Simulation summary

formula, symmetry, system, theory, remark, result
TlNiAlF6, "P312, #149", -, mBJ, -, largest spin moment on one atom 1.869 μB
VCd3, Pm-3m, -1.5% uniaxial strain along [110], DFT (r2SCAN), not the ground state, volume 19.7 Å³/atom